Computed values

Formula, Space group, System, Functional, Remark, CBM effective mass [m₀]
Pb3HgS3Se, R3m, -, rSCAN, "doubtful: the k-points may have missed a band edge, or a crossing of bands", 0.24
C4H5N3O5, P-1, -2.4% biaxial strain in the (001) plane, SOGGA, doubtful, 4.98
K4Au2PBi, Amm2, -1% uniaxial strain along [100], hybrid DFT (HSE06), -, 0.36
C6H4N2Se, P21/c, at 3 GPa, r2SCAN+rVV10, doubtful, 2.36
Sr3Sb2O8, R-3m, +2% biaxial strain in the (0001) plane, DFT-PBEsol, -, 0.36
C6H10F6N2Si, P2/c, at 2 GPa, r2SCAN+rVV10, -, 1.93
chalcopyrite ZnGeP2, I-42d, -, DFT-PBEsol, -, 0.35
InGaS3, P61, "+2% biaxial strain in the (0001) plane, other dimensions held", DFT (r2SCAN), -, 0.26
C24H28N2O4, C2/c, at 2 GPa, vdW-DF-cx, -, 1.45
BeCd4S5, I-4, +0.75% biaxial strain in the (001) plane, DFT-PBEsol, -, 0.16
CdCoC4N4Se4, I-4, -, DFT (r2SCAN), -, 1.98
SrSbAsO6, P-31m, -, DFT-PBEsol, -, 0.50